First-principles data

crystal, space group, system, method, result
Cr5B6, "Cmmm, No. 65", (081) surface, r2SCAN, work function 4.96 eV
Cs3Ir6Ge5Si, Imm2, "(001) surface, slab: large", "BEEF-vdW, on RPBE's structures", adsorption energy of H by BEEF-vdW -0.77 eV; adsorption energy of CO by BEEF-vdW -0.92 eV; adsorption energy of H less that of CO by BEEF-vdW 0.15 eV
La4Co3Si3, "Amm2, No. 38", -, r2SCAN, volume 22.3 Å³/atom
NaLiMgSnSe4, "I-4, No. 82", -, r²SCAN+rVV10, formation energy -1.07 eV/atom